DFT results

* Ga3Al5As4Sb4 (P1): PBEsol lattice constant a 4.193 Å, lattice constant b 9.349 Å, lattice constant c 11.08 Å
* MgAg₂TeSe₄ (No. 74), indium incorporated on the magnesium sublattice, 1 out of 4: r²SCAN lattice constant a 7.934 Å, lattice constant b 8.066 Å, lattice constant c 11.32 Å, mean distance from the doped site to its 6 nearest neighbours 2.790 Å, change in volume per atom 1.014 %
* TaW (No. 129), niobium incorporated on the tantalum sublattice, 1 out of 16: r²SCAN lattice constant a 3.210 Å, lattice constant c 6.532 Å, mean distance from the doped site to its 14 nearest neighbours 2.997 Å, change in volume per atom 0.001 %
* zinc-blende MgSe: HSE06 lattice constant a 17.86 Å
* Ti₃Cu₂O (No. 213): r²SCAN lattice constant a 6.690 Å, density 6.359 g/cm³, mean distance to the nearest neighbour 2.218 Å, shortest distance between two atoms 2.089 Å
* Zr₆ZnSb₂ (No. 189): r²SCAN lattice constant a 7.697 Å, lattice constant c 3.851 Å, density 7.196 g/cm³, mean distance to the nearest neighbour 2.865 Å, shortest distance between two atoms 2.687 Å
* ordered GaP₀.₈Sb₀.₂ (No. 82): r²SCAN lattice constant a 8.820 Å, lattice constant c 5.584 Å, density 4.543 g/cm³, mean distance to the nearest neighbour 2.389 Å, shortest distance between two atoms 2.363 Å
* wolframite InTaO4 (P2/c), Ni substituting for In, 1 in 4: HSE06 lattice constant a 4.761 Å, lattice constant b 5.746 Å, lattice constant c 5.127 Å, mean distance from the doped site to its 6 nearest neighbours 2.039 Å, change in volume per atom -3.124 %
* Y₂NiGa (No. 123): r²SCAN lattice constant a 3.451 Å, lattice constant c 7.048 Å, density 6.058 g/cm³, mean distance to the nearest neighbour 2.976 Å, mean distance from Ga to its 14 nearest neighbours 3.251 Å
* Sc₄InAlN₆ (No. 25): HSE06 lattice constant a 3.146 Å, lattice constant b 4.481 Å, lattice constant c 9.397 Å
* ZrIr₂Pd (No. 123), hafnium incorporated on the zirconium sublattice, 1 out of 8: r²SCAN lattice constant a 3.992 Å, lattice constant c 3.911 Å, mean distance from the doped site to its 12 nearest neighbours 2.798 Å, change in volume per atom -0.137 %
* CaGeO₃ (No. 15): HSE06 lattice constant a 10.37 Å, lattice constant b 9.730 Å, lattice constant c 5.482 Å
* Ta₄W₃ (No. 69): r²SCAN lattice constant a 4.558 Å, lattice constant b 4.559 Å, lattice constant c 22.96 Å, density 17.75 g/cm³, mean distance to the nearest neighbour 2.780 Å, mean distance from Ta to its 14 nearest neighbours 3.006 Å
* Sn₃O₄ (No. 14), selenium incorporated on the tin sublattice (6-fold site), 1 out of 12: r2SCAN+rVV10 lattice constant a 8.132 Å, lattice constant b 4.837 Å, lattice constant c 5.740 Å, mean distance from the doped site to its 6 nearest neighbours 2.054 Å, change in volume per atom -0.480 %
* InGa3N4 (R3m), C substituting for N (site 3 of 4), 6.25% C: r²SCAN lattice constant a 3.265 Å, lattice constant c 32.49 Å, mean distance from the doped site to its 4 nearest neighbours 2.066 Å, change in volume per atom 0.413 %
* VCo2Pt (P4/mmm), Mn substituting for Co, 1 in 16: r²SCAN (remark: doubtful) lattice constant a 3.691 Å, lattice constant c 3.683 Å, mean distance from the doped site to its 12 nearest neighbours 2.642 Å, change in volume per atom 1.058 %
* NbMo₁₅ (No. 221): r²SCAN lattice constant a 6.316 Å
* Au₄In₃Sb₃ (No. 156): r²SCAN lattice constant a 4.588 Å, lattice constant c 13.28 Å
* InAl₅As₂Sb₄ (No. 156): r²SCAN lattice constant a 4.295 Å, lattice constant c 21.09 Å
* BaSiSe₃ (No. 12), aluminum incorporated on the silicon sublattice, 1 out of 8: r²SCAN lattice constant a 11.41 Å, lattice constant b 9.568 Å, lattice constant c 5.325 Å, mean distance from the doped site to its 4 nearest neighbours 2.369 Å, change in volume per atom -0.416 %
* Ti₃Pt (No. 223), gold incorporated on the platinum sublattice, 1 out of 8: r²SCAN lattice constant a 5.030 Å, mean distance from the doped site to its 12 nearest neighbours 2.840 Å, change in volume per atom 0.478 %
* Sr₃Ga₈ (No. 12), cadmium incorporated on the gallium sublattice (site 2 of 4), 1 out of 24: r²SCAN lattice constant a 6.303 Å, lattice constant b 26.03 Å, lattice constant c 4.389 Å, mean distance from the doped site to its 3 nearest neighbours 2.633 Å, change in volume per atom 0.797 %
* ZrTi2Nb6 (C2/m): r²SCAN lattice constant a 9.968 Å, lattice constant b 4.659 Å, lattice constant c 7.307 Å, density 7.495 g/cm³, mean distance to the nearest neighbour 2.793 Å, β of the conventional cell 103.6 °
* CaIn2SnBi2 (Pmc21): PBEsol lattice constant a 4.675 Å, lattice constant b 10.74 Å, lattice constant c 7.043 Å, density 7.574 g/cm³, mean distance to the nearest neighbour 3.134 Å, shortest distance between two atoms 3.023 Å